Computed values

C4H6N6Se3 (C2/c)
functional: rVV10
remark: doubtful
CBM effective mass: 6.37 m_0

Co4FePt (#191), under +1.5% shear between [0001] and [11-20]
functional: r2SCAN+rVV10
spin polarization near the Fermi level: -63.68 %
largest on-site spin moment: 3.049 Bohr magnetons
strain energy: 0.150 meV per atom
shearing stress (τ): 0.209 GPa

Pt2Mo-type Ni2V (#71), under +3% shear between [010] and [100]
functional: LDA
computed band gap: 0.00 eV

B3InN4 (#44)
functional: r2SCAN+D3(BJ)
volume: 11.4 Å³ per atom

RuSi2 (#123)
functional: PBEsol
ΔEf: -0.49 eV atom⁻¹
expt.: RuSi2 (phase not stated): formation enthalpy = -16 kcal/mol (298 K)

C6H11NO5 (#1)
functional: DD-r2SCANH
computed band gap: 9.18 eV

AsSe3Tl3 (#160), uniaxial strain ∥ [1-100]: +1.5%
functional: PBEsol
remark: without LO-TO splitting
top zone-centre optical mode: 233 cm^-1

Ga4HgInSe8 (#111), +0.5% (001) biaxial strain
functional: r2SCAN
unit-cell parameter a: 5.656 Å
unit cell dimension c: 11.73 Å
density ρ: 5.427 g/cm^3
mean NN distance: 2.492 Å
shortest Se nearest-neighbour distance: 2.450 Å
longest Se–neighbour distance in the first coordination sphere: 2.680 Å

MoCl3 (Pm-3m), at 1 GPa
functional: WC
density of states within about 0.2 eV of the Fermi energy: 1.192 states/eV per atom
Fermi velocity averaged over the Fermi surface: 3.911 10⁵ m/s

Sc6Ni2Ga3Sn (I4mm)
functional: MACE-MPA-0 (machine-learned potential)
VRH shear modulus G: 27.85 GPa
VRH-averaged elastic modulus E: 74.88 GPa
C11: 129.2 GPa
C12: 43.98 GPa
C13: 73.97 GPa
C33: 84.07 GPa

Al2As8Ga5In (#5)
functional: HSE06
unit-cell parameter a: 8.113 Å
cell length b: 11.46 Å
unit cell dimension c: 8.115 Å
density ρ: 4.915 g/cm^3
mean NN distance: 2.466 Å
β (conventional cell): 90.00 degrees

Ga2AlSb3 (Cm)
functional: PBEsol
volume: 28.8 Å³ per atom

gamma-TeO2 (P212121)
functional: r2SCAN
absorption edge at α = 10 μm⁻¹: 3.871 eV
R(589 nm): 15.34 %
n(589 nm): 2.288
optical constant k at λ = 589 nm: 0.000
n(193 nm): 2.211
optical constant k at λ = 193 nm: 1.318
expt.: TeO2 (P41212): refractive index = 2.27 (at 633 nm)

AuCl6Cs2Rh (#225)
functional: PBEsol+DMFT
largest long-lived d-shell local moment in the paramagnetic state: 0.000 Bohr magnetons
largest instantaneous d-shell magnetic moment: 1.121 Bohr magnetons

CoPdAs (F-43m)
functional: PBEsol
volume: 14.5 Å³ per atom

BiCl6KMg (#149), under 3 GPa pressure
functional: TASK
reciprocal of the direction-averaged inverse hole effective mass: 3.115 m_0